With GGA-PBEsol, we obtain for Mg2Y3Ag (P4/mmm, no. 123) a bulk modulus B_0 of 51 GPa.
Calculations on Na3LaCl6(11-20) (R-3, no. 148) (10.5 Å thick) with optB86b-vdW yield an electron affinity χ of 3.33 eV.
Calculations on Ti_Zr (site 1 of 2) in Zr3Ir2NiZnAl2 (Cm, no. 8) (1 of 9 replaced) with GGA-PBEsol yield an average DOS within approximately ±0.4 eV of the Fermi level of 0.576 states/eV per atom.
With HSE, we obtain for the (100) surface of CaGa2SiN4 (I-42m) (7.4 Å film) a mean distance to the closest neighbouring atom of 1.859 Å, a distance between the top and bottom atomic planes of the slab of 6.775 Å and a min. internuclear distance of 1.715 Å.
With r2SCAN+SOC, we obtain for indium antimony telluride (In3SbTe2) (Immm, no. 71) a calculated band gap of 0.00 eV.
Calculations on In_Pd (site 1 of 5) in NbMnPd14 (P4/mmm, no. 123) (1 of 28 replaced) with GGA-PBEsol yield an a of 5.510 Å, a length of lattice vector c of 7.763 Å, an average bond length at the dopant site (12 nearest neighbors) of 2.790 Å and a lattice volume change on a per-atom basis of 0.846 %.
Calculations on TiTa (Cmmm, no. 65) with r2SCAN+SOC yield a calculated band gap of 0.00 eV.
With BEEF-vdW, we obtain for Sb_As (site 1 of 2) in Nb4AsP3 (Cm, no. 8) (1 of 4 replaced) (remark: doubtful: the average over energy may be far from the value at the Fermi level itself, and can even change the other way) an average DOS within approximately ±0.4 eV of the Fermi level of 0.311 states/eV per atom.